Within DFT (r2SCAN), monoclinic Cr1 Se4 Ti1 V1 in Cm is found to have an electron effective mass of 1.70 electron masses.